DFT results

crystal  symmetry  case  method  remark  result
monoclinic Ca1 Cu2 O4 Sb2 Se2  C2/m  Bi_Sb, on 1 of 8 sublattice sites  optB88-vdW  -  N(E) within ~0.4 eV of EF 0.382 states/eV per atom
monoclinic Al1 Cl6 Co1  C2  2D slab, number of layers: 2  r2SCAN+rVV10  -  mean NN distance 2.257 angstrom; distance between the outermost atomic planes 8.344 angstrom; mean interlayer d-spacing 5.750 angstrom
(110)-oriented cubic Ba1 In1 Mg1 Sr1 surface  F-43m  8.8 Å thick film  r²SCAN  -  surface energy 0.53 J/m^2
trigonal F6 Li2 W1  P-31m  -  r2SCAN+rVV10  -  N(E) within ~0.4 eV of EF 0.896 states/eV per atom
Cd2HgS2Te  I-4m2  (100) surface, 8.6 Å film  LDA  -  calculated band gap 0.81 eV
(110)-oriented cubic Rh1 Sb1 Y1 surface  F-43m  6.9 Å thick film  N12  -  surface energy 1.12 J/m^2
hexagonal Nb3 S4  P63/m  vanadium at the Nb position, on 1 of 12 sublattice sites  PET-MAD-S 1.6 (machine-learned potential)  -  substitution energy 0.51 eV
A15 V3Pd  Pm-3n  Cd_Pd, on 1 of 8 sublattice sites  PBEsol  -  substitution energy 1.72 eV
RuO2  Pa-3  -  r2SCAN+rVV10  -  N(E) within ~0.4 eV of EF 0.508 states/eV per atom
rhombohedral In1 Mg2 N1  R-3m  -  TM  doubtful: it includes the strain energy of another functional's geometry  enthalpy of formation -0.49 eV atom⁻¹
LaAu2Ge2  P4/nmm  -  r²SCAN  -  N(E) within ~0.4 eV of EF 0.332 states/eV per atom
trigonal Ag1 Al5  P3m1  In_Al (site 6 of 10), on 1 of 40 sublattice sites  SCAN+rVV10  doubtful: it includes the strain energy of another functional's geometry  substitution energy 0.54 eV